{"compound": "rutile VO2", "space_group": "P42/mnm", "system": "+2.4% uniaxial strain along [110]", "method": "PBEsol+SOC", "calculated band gap [eV]": 0.00, "observed": "unstrained VO2 (P21/c): band gap 0.6 eV"}
{"compound": "CH3SiNO", "space_group": "Pnma", "system": "at 4 GPa", "method": "DD-r2SCANH", "calculated band gap [eV]": 8.63}